First-principles data

Crystal	System	Functional	Remark	Transition-state energy (relative to the separated reactants) [eV]	Activation barrier (from the adsorbed state) [eV]	Shift of the transition-state energy by the inhibitor (inhibited less uninhibited surface, each at its best site) [eV]	Reaction energy (from the separated reactants to the adsorbed products) [eV]
amorphous SiO2 surface bearing 4.1 OH groups per nm²	reaction O-H* + RuO4 → O-RuO3(OH)* at a full inhibitor layer of butanoic acid (bound by nPrCOOH + OH* → C4H7O2* + H2O; 3.4 per nm²), less one molecule per cell,, 1.45 nm² cell	r2SCAN+rVV10	not checked against measurements; one patch of a glass that a learned potential made; the slab has a lower form	0.68	1.26	0.05	0.63